Calculated properties

SevenNet-l3i5 (machine-learned potential) run on ScAgGe (P-62m) finished: E_f = -0.58 eV atom⁻¹
LDA run on L12 TiAl₃ (Pm-3m), Ga_Al, 1/48 substitution (remark: doubtful: it includes the strain energy of another functional's geometry) finished: substitution energy = -0.04 eV
PBEsol+DMFT run on CaCoTeO₅ (C2/c), (010) surface plane, thickness t = 9.2 Å finished: maximum PM-phase persistent d-shell moment = 2.886 μ_B, maximum equal-time d-shell moment = 2.921 μ_B
PBEsol run on SrLaGaO₄ (I4mm), (100) surface plane, thickness t = 5.8 Å finished: calculated E_gap = 2.25 eV